## Tl2PdF3Br [Amm2], +2.25% [001]/[100] shear strain
MS0 results
remark: doubtful
hole eff. mass (directional harmonic avg.): 2.181 m0

## BaCaV2O7 [C2]
DFT-HSE06 results
K0: 66 GPa

## Ca4O3 [R-3m], under 4 GPa pressure
mBEEF results
mean atomic volume: 17 A^3/atom

## SrMgO4 [C2], under biaxial strain of +1.5% in the (100) plane, other dimensions fixed
DFT-r2SCAN results
strong-absorption onset (α = 10 μm⁻¹): 3.993 eV
589 nm reflectivity: 8.718 %
n at 589 nm: 1.838
589 nm extinction coefficient: 0.000
n at 193 nm: 1.999
193 nm extinction coefficient: 0.150

## FeNb2S6 [Cm], -0.8% axial strain in the [010] direction
rVV10 results
remark: doubtful: two programs disagree under rVV10
hole eff. mass (directional harmonic avg.): 2.583 m0

## ZrPd2CoSi4 [Pm]
MACE-MPA-0 (machine-learned potential) results
remark: doubtful: it relaxed to a cell whose proportions differ from the given one's by over 8%; without LO-TO splitting
maximum zone-center phonon frequency (no LO-TO splitting): 376 cm-1

## defect chalcopyrite CdAl2Te4 [I-4]
PBEsol+D3 results
electron band mass: 0.17 m0

## Ti5Pt3Ni2Ge5 [C2], under 5 GPa pressure
DFT-HSE06 results
calculated lowest direct band-gap energy E_dir: 1.290 eV

## AlMnNi2C [P4/mmm]
DFT-HSE06 results
magnetization M: 0.6 μ_B/atom

## NiAs-type CrS [P63/mmc], on the lattice of TiS
DFT-r2SCAN results
remark: doubtful
Hill-averaged Poisson ratio: -0.158

## Zr4V2Ge5 [Ibam]
DFT-r2SCAN results
E_form: -0.7 eV per atom

## C2H7N3S2 [P-1]
r2SCAN+D3(BJ) results
electron band mass: 1.65 m0

## Sr3MnBi2O9 [P-3m1]
DFT (LDA) results
magnetization M: 0.2 μ_B/atom

## V5C6 [Cmmm]
PET-OMat-S (machine-learned potential) results
mean atomic volume: 9 A^3/atom

## Rh8Ir [I4/mmm], under 4 GPa pressure
DFT-r2SCAN results
lattice parameter a: 8.047 Å
cell length c: 3.793 Å
theoretical density: 13.73 g cm⁻³
mean nearest-neighbour distance: 2.672 Å
mean distance between the iridium site and the 12 closest atoms: 2.675 Å

## Hf3ZrSb2As2 [P-6m2]
optPBE-vdW results
electronic density of states near the Fermi level (within about 0.4 eV): 0.294 states/eV per atom

## Pd8Sn3 [C2/m], +4.5% uniaxial strain along [100]
DFT-PBEsol results
strain energy: 7.313 meV per atom
uniaxial stress (+ tensile, − compressive): 3.239 GPa

## LiNiGa6 [P4/mmm]
DFT-PBEsol results
lowest zone-center optical phonon frequency (negative if imaginary): 57.01 cm-1

## SiO2 [Ia-3d], +1.5% biaxial strain in the (111) plane
DFT-PBEsol results
static dielectric constant κ: 4
experiment: unstrained SiO2 (amorphous, fused quartz): static permittivity = 3.9 (at 1 MHz)

## Li2HAsS4 [P1]
DFT-HSE06 results
calculated lowest direct band-gap energy E_dir: 3.175 eV
hole eff. mass (directional harmonic avg.): 1.484 m0

## ZrSn2S3Se3 [Cm]
SCAN0 results
calculated lowest direct band-gap energy E_dir: 2.261 eV

## Hf2FeN [R-3m]
DFT-r2SCAN results
electronic density of states near the Fermi level (within about 0.2 eV): 0.480 states/eV per atom
⟨vF⟩: 3.105 10⁵ m/s
spin polarisation near the Fermi level: 40.28 %
maximum local spin moment: 2.071 Bohr magnetons

## Ti2NbVO8 [P2/m], (001) in-plane biaxial strain of +0.5%
DFT-HSE06 results
maximum local spin moment: 1.816 Bohr magnetons

## Sb4S3Se2Te [P3m1], +1.5% uniaxial strain along [1-100], other dimensions held
DFT (LDA) results
calculated lowest direct band-gap energy E_dir: 0.480 eV

## Pt2CuAl [Cmmm]
DFT-PBEsol results
K0: 219 GPa

## Mg2HfBiO6 [R3], (0001) in-plane biaxial strain of -1.2%
DFT-r2SCAN results
lattice parameter a: 5.300 Å
cell length c: 14.50 Å
theoretical density: 7.517 g cm⁻³
mean nearest-neighbour distance: 2.043 Å
minimum first-shell coordination distance d_min of Bi: 2.188 Å
first-shell Bi bond distance (max.): 2.314 Å

## ordered Zr0.25Ti0.75Si0.75Ge0.25 [Pm], +1.8% [100]/[010] shear strain
DFT (LDA) results
calculated band-gap energy: 0.0 eV

## ordered Hg0.75Zn0.25S [Amm2]
Stillinger-Weber (force field) results
mean atomic volume: 24 A^3/atom

## NbMoSiC3 [P3m1], P3m1 ordering, 43% unlike pairs
DFT-PBEsol results
remark: doubtful: a label or description may not fit the structure that was computed
electronic density of states near the Fermi level (within about 0.4 eV): 0.549 states/eV per atom
energy relative to the P3m1 ordering with 14% unlike pairs: 17.43 meV per atom

## InGa4P2As3 [Imm2]
DFT (LDA) results
hole eff. mass (directional harmonic avg.): 0.088 m0

## Fe4PtPd [F-43m], spins up-up-down-down
mBEEF results
magnetization M: 0.0 μ_B/atom

## Ba2Cu2PSbF2 [P4mm]
DFT-r2SCAN results
theoretical density: 5.812 g cm⁻³
mean nearest-neighbour distance: 2.521 Å
lattice parameter a: 4.234 Å
cell length c: 9.442 Å
mean distance between the phosphorus site and the 4 closest atoms: 2.356 Å